Computed values

formula & symmetry & system & functional & remark & result \\
\hline
GaB3N2P2 & - & two-dimensional (2D) nanosheet, -1% uniaxial strain in its plane, at right angles to a shortest lattice vector & GFN1-xTB (tight binding) & - & total energy per atom referenced to zero strain 1.008 meV per atom; uniaxial stress as force per unit width (positive for tension) -1.573 N/m \\
Pd2Ti & I4/mmm, no. 139 & -3% uniaxial strain along [100] & MACE-MPA-0 (machine-learned potential) & - & total energy per atom referenced to zero strain -0.324 meV per atom; uniaxial stress (+ tensile, − compressive) 0.180 GPa \\
face-centered cubic gold & - & +0.75% biaxial strain in the (111) plane & PBEsol & doubtful & total energy per atom referenced to zero strain 0.355 meV per atom \\
Mo3S4Te2 & P3m1, no. 156 & -3% biaxial strain in the (0001) plane & rev-vdW-DF2 & - & total energy per atom referenced to zero strain 28.49 meV per atom; mean biaxial stress (tension positive) -7.122 GPa \\
NbBi3O7 & C2221, no. 20 & +2.4% biaxial strain in the (010) plane & r2SCAN & - & total energy per atom referenced to zero strain 10.74 meV per atom; mean biaxial stress (tension positive) 4.926 GPa \\
SC16 gallium arsenide & - & +2.4% biaxial strain in the (001) plane & GFN1-xTB (tight binding) & - & total energy per atom referenced to zero strain 8.387 meV per atom; mean biaxial stress (tension positive) 2.444 GPa \\
C8H5ClN4 & P-1 & +1% biaxial strain in the (001) plane, other dimensions held & CHGNet 0.3.0+D3(BJ) (machine-learned potential) & - & total energy per atom referenced to zero strain 0.851 meV per atom; mean biaxial stress (tension positive) 0.259 GPa \\
InHgTeI & P3m1, no. 156 & +0.8% biaxial strain in the (0001) plane & MACE-MPA-0+D3(BJ) (machine-learned potential) & - & total energy per atom referenced to zero strain 0.614 meV per atom; mean biaxial stress (tension positive) 0.341 GPa \\